Computed values

With HSE03, we obtain for 3C-carborundum (F-43m) a calculated band gap of 2.0 eV. As measured, it has a band gap of 2.36 eV (3C, approximate).
Calculations on TiTaCN (R3m) with PBEsol yield a lattice constant a of 3.065 Å, a lattice constant c of 15.06 Å, a density of 10.36 g/cm³, a mean distance to the nearest neighbour of 2.149 Å and a shortest distance between two atoms of 2.119 Å.
Calculations on NbWMo2Se8 (Pmm2) with r²SCAN+D3(BJ) yield a lattice constant a of 3.343 Å, a lattice constant b of 12.90 Å and a lattice constant c of 5.788 Å.
Calculations on zinc-blende SiGe (F-43m) with PBE yield a calculated band gap of 0.6 eV. In experiments on Si0.5Ge0.5 (alloy, amorphous), the optical gap is 1.45 eV (film, hydrogenated a-Si,Ge:H, about 50 at.% Ge, glow discharge, Tauc plot).
With rev-vdW-DF2, we obtain for a 2D sheet of SnF4 (stannic fluoride) (I4/mmm) (number of layers: 1) a cleavage energy of 0.4 J/m2.
With PBEsol, we obtain for RbK5F6 (C2/m) an energy of formation of -2.7 eV/atom.
With LDA, we obtain for a 2D sheet of As (arsenic) (Cmce) (number of layers: 1) an electron affinity of 4.1 eV.
Calculations on MgBiSbO6 (P4_2nm) with r2SCAN yield an energy of formation of -1.7 eV/atom.
Calculations on InSe (R3m) with LDA yield an energy of formation of -0.5 eV/atom. Experiment gives it a formation enthalpy of -118 kJ/mol (rhombohedral, 298 K).
With PBE+D3, we obtain for a (010)-oriented surface of ordered Mg0.25Zn0.75O (Amm2) (11.7 Å thick film) (remark: doubtful: it includes the strain energy of another functional's geometry) a surface energy of 2.9 J/m2.
With PBE, we obtain for In2Al5GaN2As6 (Cm) a mean distance from Ga to its nearest neighbour of 2.010 Å and a mean distance from Al to its nearest neighbour of 2.112 Å.
Calculations on CsVAs2Te7 (C2) with PET-OMat-S (machine-learned potential) (remark: without LO-TO splitting) yield a top optical phonon of 250 cm-1.
Calculations on rock-salt TiN (Fm-3m) with LAK yield a density of states within about 0.4 eV of the Fermi level of 0.397 states/eV per atom.
With PET-OMat-S (machine-learned potential), we obtain for VWSi (P-62m) an energy of formation of -0.3 eV/atom.
With LDA, we obtain for a neutral zinc monovacancy (VZn) in ZnO (zinc monoxide) (Immm) ((110) biaxial strain ε = -1%, 32-atom cell, O-rich limit) (remark: doubtful: it includes the strain energy of another functional's geometry) a defect formation energy of 1.0 eV.
With rev-vdW-DF2, we obtain for a (100)-oriented surface of YScPb (I4/mmm) (9.0 Å thick film) a density of states within about 0.2 eV of the Fermi level of 1.510 states/eV per atom.
With TPSS, we obtain for arsenic at the germanium position (AsGe) (site 2 of 2) in Si4CGe3 (Amm2) (on 1 of 12 sublattice sites) a density of states within about 0.4 eV of the Fermi level of 0.129 states/eV per atom.
Calculations on a (010)-oriented surface of CoAl (cobalt monoaluminide) (C2/m) (5.8 Å thick film) with PBE yield a mean distance to the nearest neighbour of 2.451 Å, a distance between the film's outermost nuclei of 4.157 Å and a shortest distance between two atoms of 2.422 Å.
Calculations on a (001)-oriented surface of Al4GeO8 (C2/m) (15.1 Å thick film) with PBEsol yield an ionization energy of 6.7 eV.
With MACE-MPA-0 (machine-learned potential), we obtain for silver at the cadmium position (AgCd) in CdAs2 (cadmium diarsenide) (I4_122) (on 1 of 8 sublattice sites) a substitution energy of 0.5 eV.
Calculations on a 2D sheet of ordered InSe0.5S0.5 (R3m) (3 layers thick) with PBE+D3 (remark: doubtful) yield an electron affinity of 5.1 eV.
Calculations on KAgSiO3 (C2/c) with PBE+D3(BJ) (remark: doubtful: it includes the strain energy of another functional's geometry) yield an energy of formation of -1.8 eV/atom.
Calculations on the (11-20) surface of B2AsSb (R3m) (3.5 Å film) with RPBE yield an ionization energy of 4.8 eV.
Calculations on PbGe2Si3C6 (P31m) with MACE-MPA-0 (machine-learned potential) yield a shear modulus (Hill average) of 100.8 GPa, a Young's modulus (Hill average) of 252.7 GPa, a highest zone-centre vibration of the computed cell of 733.7 cm⁻¹, an energy of mixing from GeSiC2 and PbSiC2 in the P3m1 structure of 16.70 meV/atom, a Poisson's ratio (Hill average) of 0.254 and a longitudinal speed of sound in a polycrystal of 7.387 km/s.